Computed values

O-covered Ir(111) (0.25 ML, fcc sites, 2×2), surface Ir atom (bonded to 9 Ir, and to F of the adsorbate; 1.3 Å below the adsorbate-free surface's top heavy atom) beside intact adsorbed SiMe3F, adsorption density 0.98 nm⁻² / RPBE ΔSCF on r²SCAN+rVV10 geometries (remark: its lab check passed, but had no case like this) / Ir 4f7/2 BE (vs. E_F, one-point calibration to experiment) 60.26 eV / Ir 4f7/2 core-level shift with respect to the substrate line -0.54 eV